(11-20) InNiO3 surface (R3c), 5.2 Å thick layer; DFT-r2SCAN; E_surf 1.15 J m⁻²
Cs2AlH5 (P4/mmm); RPA@r2SCAN; heat of formation -0.33 eV atom⁻¹
AlCsTe2 (C2), As atom occupying a Te lattice site (4-fold site), 1 in every 16 substituted; DFT-PBEsol; energy of substitution 1.57 eV
CrIn2Se4 (Imma); DFT-PBEsol; cell volume per atom 24.6 Å3/atom
Si4Ge3Sn (Cmm2), neutral Sn vacancy, 32-atom cell; DFT-PBEsol; computed energy gap between occupied and unoccupied states 0.000 eV
Ni2SeTe2 (P-1), (100) surface, 10.9 Å film; PBEsol+DMFT; long-time d-shell moment in the paramagnet (maximum over sites) 0.120 Bohr magnetons; largest instantaneous d-shell magnetic moment 1.026 Bohr magnetons; quasiparticle mass enhancement 1.240
(100) RuSi2Ti2 surface (P4/mbm), 12.3 Å thick layer; r2SCAN+rVV10; E_vac − E_F 4.42 eV
GaMg14Sn (P4/mmm), neutral Mg vacancy (site 1 of 5), 32 atoms per supercell; r2SCAN-L; density of states within about 0.4 eV of the Fermi energy 0.394 states/eV per atom